Computed values

the reaction CH3C* + O* → CH2C* + OH* on Mo(110) | RPBE//rev-vdW-DF2 (remark: not checked against measurements) | energy of reaction with all species adsorbed separately: 1.19 eV
clean Ru(0001) surface, reaction EtI → C2H4* + I* + H* (in which further bonds part too; EtI = iodoethane), 1.01 nm² cell | RPBE//r2SCAN+rVV10 (remark: not checked against measurements; other bonds change too) | reaction energy to the adsorbed products relative to the separated reactants (annealed surface): -1.85 eV